formula; system; functional; remark; result
interfacial diffusion of O at the Ir(111)/TaN(0001) coincidence interface with N-terminated WC-type TaN; 16:13 lattice match, 13.9° rotation, strains of 2.7% and 2.7% in TaN; DFT (PBEsol); "the same calculation in r2SCAN missed its lab check; an idealized interface; metastable, as the host can rebuild around the defect; some host atoms leave their sites in the lowest form"; "activation energy for diffusion along [-101] (including any defect formation energy) 1.84 eV; activation energy for diffusion along [1-21] (including any defect formation energy) 1.84 eV; activation energy difference relative to bulk diffusion, along the easiest direction -0.81 eV; ΔQ + E_seg for the direction of lowest activation energy, with ΔQ = Q_gb − Q_bulk -3.28 eV"
migration of H along a Σ3 [1-10](111) symmetric tilt grain boundary in fcc-Cu; -; r2SCAN meta-GGA; this method missed its lab check; "activation energy for diffusion along [1-10] (including any defect formation energy) 0.36 eV; activation energy for diffusion along [11-2] (including any defect formation energy) 0.36 eV; activation energy difference relative to bulk diffusion, along the easiest direction 0.00 eV; ΔQ + E_seg for the direction of lowest activation energy, with ΔQ = Q_gb − Q_bulk 0.00 eV"
nitrogen diffusing through bulk tungsten; -; r2SCAN meta-GGA; this method missed its lab check; Q (formation + migration) 0.82 eV
Si diffusion along the Σ11 symmetric tilt grain boundary of fcc Al with boundary plane (332) and tilt axis [1-10]; -; r2SCAN meta-GGA; this method missed its lab check; "activation energy for diffusion along [1-10] (including any defect formation energy) 0.73 eV; activation energy for diffusion along [11-3] (including any defect formation energy) 1.34 eV; activation energy difference relative to bulk diffusion, along the easiest direction -0.62 eV; ΔQ + E_seg for the direction of lowest activation energy, with ΔQ = Q_gb − Q_bulk -0.92 eV"
Co diffusion along the Σ7 (0001) twist grain boundary in hcp Ru; -; DFT (PBEsol); the same calculation in r2SCAN missed its lab check; "activation energy for diffusion along [3-1-20] (including any defect formation energy) 3.76 eV; activation energy for diffusion along [-15-40] (including any defect formation energy) 3.76 eV; activation energy difference relative to bulk diffusion, along the easiest direction -1.43 eV; ΔQ + E_seg for the direction of lowest activation energy, with ΔQ = Q_gb − Q_bulk -1.62 eV"
migration of rhenium in the plane of the coincidence interface between Ir(111) and the Ti-terminated (111) face of TiN; 16:13 lattice match, 13.9° rotation, strains of 0.8% and 0.8% in TiN; r2SCAN meta-GGA; "this method missed its lab check; an idealized interface; metastable, as the host can rebuild around the defect; not relaxed in its magnetic state"; "activation energy for diffusion along [-101] (including any defect formation energy) 4.58 eV; activation energy for diffusion along [1-21] (including any defect formation energy) 4.58 eV; activation energy difference relative to bulk diffusion, along the easiest direction -0.41 eV; ΔQ + E_seg for the direction of lowest activation energy, with ΔQ = Q_gb − Q_bulk -0.21 eV"
In diffusion along the coincidence interface of Ir(111) with O-terminated α-quartz SiO₂(0001); 13:4 lattice match, 13.9° rotation, strains of -0.4% and -0.4% in SiO₂; DFT (PBEsol); "the same calculation in r2SCAN missed its lab check; an idealized interface; metastable, as the host can rebuild around the defect; may depend on the cell's width"; "activation energy for diffusion along [-101] (including any defect formation energy) 1.89 eV; activation energy for diffusion along [1-21] (including any defect formation energy) 1.89 eV; activation energy difference relative to bulk diffusion, along the easiest direction -2.39 eV; ΔQ + E_seg for the direction of lowest activation energy, with ΔQ = Q_gb − Q_bulk -4.46 eV"
F diffusion along the Σ3 (112)[1-10] symmetric tilt grain boundary in fcc Ir; -; RPBE; the same calculation in r2SCAN missed its lab check; "activation energy for diffusion along [1-10] (including any defect formation energy) 1.97 eV; activation energy for diffusion along [11-1] (including any defect formation energy) 3.00 eV; activation energy difference relative to bulk diffusion, along the easiest direction -0.84 eV; ΔQ + E_seg for the direction of lowest activation energy, with ΔQ = Q_gb − Q_bulk -2.15 eV"
interfacial diffusion of H at the Ir(111)/α-Al₂O₃(0001) coincidence interface with Al termination; 3:1 lattice match, 30° rotation, strains of -1.1% and -1.1% in Al₂O₃; RPBE; "the same calculation in r2SCAN missed its lab check; an idealized interface; the cell's two interfaces act on each other across the thin layer"; "activation energy for diffusion along [-101] (including any defect formation energy) 0.32 eV; activation energy for diffusion along [1-21] (including any defect formation energy) 0.32 eV"
Si self-diffusion along the Σ19 (331)[1-10] symmetric tilt grain boundary in diamond-cubic Si; charge state 0; r2SCAN meta-GGA; not checked against measurements; "activation energy for diffusion along [1-10] (including any defect formation energy) 3.14 eV; activation energy for diffusion along [11-6] (including any defect formation energy) 4.27 eV"
grain-boundary diffusion of B in the bcc Mo Σ13 (510)[001] symmetric tilt boundary; -; DFT (PBEsol); the same calculation in r2SCAN missed its lab check; "activation energy for diffusion along [001] (including any defect formation energy) 2.81 eV; activation energy for diffusion along [1-50] (including any defect formation energy) 3.77 eV; activation energy difference relative to bulk diffusion, along the easiest direction 1.58 eV; ΔQ + E_seg for the direction of lowest activation energy, with ΔQ = Q_gb − Q_bulk -2.38 eV"
interfacial diffusion of Pt at the Cu(111)/TaN(0001) coincidence interface with Ta-terminated WC-type TaN; 4:3 lattice match, 30° rotation, strains of -0.6% and -0.6% in TaN; r2SCAN meta-GGA; "this method missed its lab check; an idealized interface; may depend on the cell's width"; "activation energy for diffusion along [-101] (including any defect formation energy) 1.40 eV; activation energy for diffusion along [1-21] (including any defect formation energy) 1.40 eV; activation energy difference relative to bulk diffusion, along the easiest direction -0.91 eV; ΔQ + E_seg for the direction of lowest activation energy, with ΔQ = Q_gb − Q_bulk -1.30 eV"
Al diffusion along the coincidence interface of Mo(110) with β-Si₃N₄(0001); 15:2 lattice match, 19.5° rotation, strains of 3.6% and 1.5% in Si₃N₄; DFT (PBEsol); "the same calculation in r2SCAN missed its lab check; an idealized interface"; "activation energy for diffusion along [-111] (including any defect formation energy) 3.82 eV; activation energy for diffusion along [1-12] (including any defect formation energy) 3.64 eV; activation energy difference relative to bulk diffusion, along the easiest direction -0.63 eV; ΔQ + E_seg for the direction of lowest activation energy, with ΔQ = Q_gb − Q_bulk -0.91 eV"
W diffusion along the coincidence interface of Ru(0001) with two sheets of graphene; graphene strained by -1% and -1% to fit a 13:16 surface-cell match at 13.9° rotation; r2SCAN+rVV10; "the same calculation in r2SCAN missed its lab check; an idealized interface"; "activation energy for diffusion along [2-1-10] (including any defect formation energy) 3.89 eV; activation energy for diffusion along [01-10] (including any defect formation energy) 3.89 eV; activation energy difference relative to bulk diffusion, along the easiest direction -1.62 eV; ΔQ + E_seg for the direction of lowest activation energy, with ΔQ = Q_gb − Q_bulk -2.02 eV"
migration of aluminum in the plane of the coincidence interface between Rh(111) and the Ti-terminated (111) face of TiN; 16:13 lattice match, 13.9° rotation, strains of -0.4% and -0.4% in TiN; r2SCAN meta-GGA; "this method missed its lab check; an idealized interface; metastable, as the host can rebuild around the defect"; "activation energy for diffusion along [-101] (including any defect formation energy) 3.20 eV; activation energy for diffusion along [1-21] (including any defect formation energy) 3.20 eV; activation energy difference relative to bulk diffusion, along the easiest direction -0.26 eV; ΔQ + E_seg for the direction of lowest activation energy, with ΔQ = Q_gb − Q_bulk -0.25 eV"
Ge self-diffusion in bulk diamond-cubic Ge; charge state 0; DD-PBE0; not checked against measurements; Q (formation + migration) 2.86 eV
Co diffusion along the coincidence interface of Cu(111) with two sheets of graphene; matched at 12:13 surface cells, rotated by 16.1°, graphene strained by -1.5% and -1.5%; RPBE+D4; "the same calculation in r2SCAN missed its lab check; an idealized interface; its electronic state is unsure; its dispersion energy is unsure"; "activation energy for diffusion along [-101] (including any defect formation energy) 1.43 eV; activation energy for diffusion along [1-21] (including any defect formation energy) 1.43 eV; activation energy difference relative to bulk diffusion, along the easiest direction -1.30 eV; ΔQ + E_seg for the direction of lowest activation energy, with ΔQ = Q_gb − Q_bulk -1.26 eV"